Simulation summary

At the r²SCAN level, tetragonal Li₄CrH₄O in I4/m shows a density of 2.11 g/cc, an energy relative to the most stable decomposition products of 46 meV/atom and a cohesive energy (E_coh) of 2.98 eV per atom.

According to r2SCANh, IrO2 in P42/mnm has a formation energy from the elements of -0.92 eV per atom. Measurements on it find a formation enthalpy of -240.16 kJ/mol (298 K).

According to HSE06, rhombohedral BiAs₃Te₆ in R3̄m has a calculated direct band gap of 0.46 eV.

According to a learned potential, which relaxed it where DFT didn't, monoclinic NaCuFe₂O₄ in P2₁ has an equilibrium volume predicted by a machine-learned interatomic potential of 14.12 Å³/atom, an E_form (relaxed and evaluated with an ML potential) of -1.472 eV per atom and an E_hull (ML potential only, no DFT relaxation) of 104 meV/atom.

According to r²SCAN, TiRuRhGe in F-43m has a density of 9.58 g/cc, an energy relative to the most stable decomposition products of 107 meV/atom, a cohesive energy (E_coh) of 5.75 eV per atom and a density of states at the Fermi level of 0.55 per eV per atom.

According to r²SCAN, Cu2ZnAl3 in Cmcm has a calculated energy gap of 0.00 eV.

According to HSE06+D3, PbCdBr4 in R-3m has a net magnetic moment μ of 0.00 Bohr magnetons per atom.

At the r²SCAN level, cubic SrHfF₆ in Fm3̄m shows a formation energy from the elements of -4.13 eV per atom.

According to r²SCAN, monoclinic Ba(OH)₂·H₂O in Cm has a volume per atom of 11.6 Å³/atom.

According to r²SCAN, hexagonal VO (vanadium(II) oxide) in P6₃/mmc has a net magnetic moment μ of 1.00 Bohr magnetons per atom.

At the r2SCAN+D3 level, hexagonal Ca(OH)Br (calcium hydroxybromide) in P6₃mc shows a net magnetic moment μ of 0.00 Bohr magnetons per atom.

At the r2SCAN+U+rVV10 level, LiMnO2 in P21 shows a density of 4.20 g/cc and an energy relative to the most stable decomposition products of 56 meV/atom. When LiMnO2 (orthorhombic, Pmmn) is measured, the density is 4.2 g/cm³.